Computed values

At the Slack's formula on r2SCAN+rVV10's elastic constants level, LiAgB₂O₄ (space group No. 1) shows a lattice thermal conductivity at 300 K from the Slack model of 1.0 W/m·K.
According to r2SCAN meta-GGA, TaVP (space group Pnma) has an E_form of -0.9 eV atom⁻¹.
At the r2SCAN+D3 level, Ba₂MgTeO₆ (space group No. 225) shows an E_form of -2.6 eV atom⁻¹.
According to r2SCAN+U+rVV10, WF₃ (space group No. 62) has an E_form of -2.5 eV atom⁻¹.
According to r2SCAN meta-GGA, MgNiIrGa (space group No. 216) has a ferromagnetic stabilization energy relative to the lowest competing magnetic order of 6 meV per magnetic atom.
At the r2SCAN meta-GGA level, Ag₂MgTe₂ (space group No. 164) shows an E_form of -0.4 eV atom⁻¹.
At the r2SCAN meta-GGA level, BaClF (space group No. 62) shows a r2SCAN high-frequency relative permittivity of 2.90.
According to r2SCAN meta-GGA, Ca₂HgSn (space group No. 225) has a D_calc of 5.93 g/cc, an energy relative to competing phases of -45 meV per atom and an E_coh of 2.71 eV atom⁻¹.
At the PBEsol, quasi-harmonic to first order level, Li5CuS3 (space group P3m1) shows a PBEsol coefficient of linear thermal expansion (CLTE) at 300 K, averaged over the three axes of 24.7 ×10⁻⁶ K⁻¹ and a thermodynamic Gruneisen parameter γ_th from PBEsol at T = 300 K of 1.50.
At the DFT (PBE) level, NdTa₃S₆ (space group No. 155) (remark: 4f levels left out) shows a computed E_gap of 0.7 eV.
At the r2SCAN+U level, Cs₃Co₂Fe₂O₈ (space group No. 1) shows a net magnetization of 0.1 Bohr magnetons per atom.
At the r2SCAN meta-GGA level, LiIrSi (space group No. 62) shows a mean atomic volume of 15 Å³/atom.
At the DFT (PBE) level, SnO (space group No. 198) shows a net magnetization of 0.0 Bohr magnetons per atom.
At the PBE0 level, BeCO3 (space group Pna21) shows a net magnetization of 0.0 Bohr magnetons per atom.
At the DFT (PBE) level, CsI (space group No. 38) shows a computed E_gap of 2.5 eV. In experiments on CsI (Pm-3m), the band gap is 6.2 eV.
According to r2SCAN+U, MnGa₂O₄ (space group No. 74) has a largest atomic magnetic moment of 4.17 Bohr magnetons, a J_s of 0.00 T and a ferromagnetic stabilization energy relative to the lowest competing magnetic order of -40 meV per magnetic atom. As measured, MnGa2O4 (cubic, Fd-3m) has an ordered moment of 3.6 μB (for Mn, 4.2 K).
At the r2SCAN meta-GGA level, rock-salt HfC (space group No. 225) shows a mean atomic volume of 12 Å³/atom.
At the DD-RSH-CAM with spin-orbit coupling level, Cs₂CaBr₄ (space group No. 139) shows a computed E_gap of 7.5 eV.
At the r2SCAN+U level, Ni₃MnFe₂O₈ (space group No. 166) shows a largest atomic magnetic moment of 3.68 Bohr magnetons, a J_s of 0.08 T and a ferromagnetic stabilization energy relative to the lowest competing magnetic order of -142 meV per magnetic atom.
At the r2SCAN+rVV10 level, K₂CoAs₂ (space group No. 63) shows a mean atomic volume of 28 Å³/atom.
At the r2SCAN meta-GGA level, AgBaSeF (space group No. 129) shows an E_form of -2.3 eV atom⁻¹.
According to r2SCAN meta-GGA, RbCoO₂ (space group No. 64) has a mean atomic volume of 17 Å³/atom.
At the r2SCAN meta-GGA level, KAu3(CN)4 (space group R-3m) shows a net magnetization of 0.0 Bohr magnetons per atom.
According to r2SCAN meta-GGA, CaBeAs₂ (space group No. 44) has a mean atomic volume of 19 Å³/atom.